Calculated properties

compound, symmetry, case, functional, remark, result, experimental value
TaMoSe2Te2, P3m1, "substitutional Bi on the Mo site, 1 of 4 replaced", rev-vdW-DF2, -, substitution energy E_sub 3.3 eV, -
Y2HfB6, R-3m, -, DFT (PBEsol), -, cell volume per atom 11 Å³/atom, -
TiPtSi2, P21/m, "(010) surface, 3.7 Å film", WC, -, calculated bandgap 0.0 eV, -
alpha-Ga2O3, R-3c, "(0001) surface, 6.8 Å film", DFT (PBE), -, E_vac − E_CBM 4.2 eV, Ga2O3 (β): electron affinity 4 eV (bulk)
ScInO3, R32, -, DFT (PBE), -, reciprocal of the direction-averaged inverse hole effective mass 1.386 m_0, -
(010) GaAl2Sb3 surface, Imm2, 13.2 Å slab, DFT (PBE), -, E_vac − E_CBM 4.2 eV, -
Mo4ReS10, Cm, "two-dimensional crystal, 2-layer slab", vdW-DF-cx, -, calculated bandgap 0.0 eV, -
BiSbSe2Te, R3m, -, optB88-vdW, -, reciprocal of the direction-averaged inverse hole effective mass 0.173 m_0; Voigt–Reuss–Hill shear modulus 20.44 GPa; Young's modulus (Voigt–Reuss–Hill average) 51.14 GPa; elastic stiffness c11 74.13 GPa; elastic stiffness c12 23.00 GPa, -
SiGe, P1, "neutral Si vacancy (site 3 of 6), 24-atom host supercell", PBE0, "doubtful: the cell, or its vacuum, may be too small for this result", calculated maximum bandgap in the neighbourhood of the Fermi energy 1.301 eV; calculated energy gap between occupied and unoccupied states 1.301 eV, "Si0.5Ge0.5 (alloy, amorphous): optical gap 1.45 eV (film, hydrogenated a-Si,Ge:H, about 50 at.% Ge, glow discharge, Tauc plot)"
ScCu2GaO4, P-3m1, "substitutional Hg on the Ga site, 1 of 4 replaced", r2SCAN+D3(BJ), -, substitution energy E_sub 5.0 eV, -
(110) Hf2TaNbC4 surface, P4/mmm, 4.6 Å slab, PET-MAD-S 1.6 (machine-learned potential), -, surface energy per unit area 1.9 J m-2, -
(11-20) wurtzite zinc telluride surface, P6_3mc, 8.6 Å slab, DFT (PBE), -, E_vac − E_CBM 3.2 eV, "ZnTe (cubic, F-43m): electron affinity 3.53 eV (298 K)"